DFT results

- CsNa2SbSeS3 [Cm]: DFT-r2SCAN ε∞ (isotropic average) 3.715, orientationally averaged refractive index in the long-wavelength limit 1.927
- KRuF6 [R-3]: AM05 (remark: doubtful: it relaxed to a cell whose proportions differ from the given one's by over 8%) lowest optical phonon frequency at Γ (imaginary shown as negative) 61.40 cm⁻¹
- HfZrS3Te [P3m1], +1.5% biaxial strain in the (0001) plane: optB88-vdW volume per atom 25.1 Å³/atom
- Li2SnO3 [Cmmm]: DFT-HSE06 volume per atom 10.3 Å³/atom
- Rb4AuHCl2 [P2/m]: PBEsol+D3 volume per atom 34.4 Å³/atom
- In3GaAlN5 [R3m], -1.5% (10-10) biaxial strain: DFT-PBEsol volume per atom 13.4 Å³/atom
- Li4ZnCuAl2 [Cmmm]: DFT (LDA) average DOS within approximately ±0.2 eV of the Fermi level 0.307 states/eV per atom
- LuInAl2O6 [P-3m1]: DFT-HSE06 E_form -2.86 eV/atom